compound, case, method, remark, oxygen-17 quadrupolar coupling C_Q [MHz]
amorphous InGaZnO4 (cooled at 3 K/ps), "O atom (bonded to 2 Ga and 1 Zn; 3.79 Å from the defect) at an O vacancy holding one H (charge -1; as H on metal; the missing O was bonded to 3 In; nearest metals In at 1.9 Å, In at 1.9 Å, In at 2.0 Å, Zn at 2.9 Å and Ga at 3.5 Å)", HSE06 on r2SCAN geometries, "such values missed their lab check; a learned potential made the glass; metals trap two of the electrons, and in HSE06 such forms are almost never as stable as charge +1; includes a lasting rearrangement of the glass", 3.24